GaSb in I-4m2, (100) surface, 5.5 Å film
functional: DFT-PBEsol
remark: doubtful
DOS near E$_{F}$ (about ±0.2 eV): 0.368 states/eV per atom

Ti$_{3}$CrRu$_{4}$ in P4/mmm, (110) slab, t$_{film}$ = 6.4 Å
functional: DFT-PBEsol
DOS near E$_{F}$ (about ±0.2 eV): 1.077 states/eV per atom
maximum local spin moment: 1.958 μ_B